DFT results

When YNiAl2 (Cmcm) is calculated with PET-OMat-S (machine-learned potential), the volume is 17.8 Å^3/atom.